compound; symmetry; case; theory; remark; result
In2W3O12; Pbcn; (100) surface, 13.5 Å film; HISS; -; theoretical E_gap 6.46 eV
B2 cobalt aluminide; -; W_Al defect, 1 in 16; DFT (r2SCAN); -; "D(E) averaged from about 0.4 eV below to about 0.4 eV above EF 0.419 states/eV per atom; spin polarisation in the vicinity of the Fermi level 50.61 %; M_tot per cell 5.57 μ_B; largest atomic spin magnetic moment 0.551 μ_B"
FeB-type titanium monosilicide(110) slab; -; 4.7 Å film; PET-OMAD-S (machine-learned potential); -; E_surf 1.99 J/m^2
Ba4TeI4; C2/m; -; MACE-MPA-0 (machine-learned potential); -; ΔEf -1.70 eV per atom
monoclinic Co2Ge4TiZr2; Cm; -; DFT (r2SCAN); -; average volume per atom 15.7 Å^3/atom
La2IrAu3Al4; P-4m2; neutral Ir-on-Al antisite (site 1 of 3), 30-atom cell, from the pure elements; TM; doubtful: it includes the strain energy of another functional's geometry; formation enthalpy 1.82 eV
Ac2S2Te; P-3m1; -; DFT (r2SCAN); -; hole effective mass mh* harmonically averaged over directions 0.553 m0
SrLaZn2Si2; P-3m1; -; PET-OMat-S (machine-learned potential); -; "stiffness matrix element C44 39.12 GPa; Voigt-Reuss-Hill Poisson ratio ν_VRH 0.201; longitudinal sound speed in the polycrystalline material 4.978 km/s; polycrystalline shear wave velocity 3.046 km/s; ΘD (elastic) 349.8 K"
cubic Ca2PdPt(110) slab; Fm-3m; 4.9 Å film; HSEsol; -; theoretical E_gap 0.00 eV
MgHf2Zr; P4mm; (110) surface, 6.6 Å film; r²SCAN+SOC; -; vacuum work function 3.71 eV
cubic indium(III) nitride; -; Se_N defect, 1 in 16; DFT (PBEsol); doubtful; substitution energy -0.06 eV
orthorhombic Cr3Mn2Ta; Amm2; -; DFT (r2SCAN); -; "D(E) averaged from about 0.4 eV below to about 0.4 eV above EF 0.926 states/eV per atom; alloy formation enthalpy from the Cmmm parent compounds TaCr5 and TaMn5 66.99 meV per atom"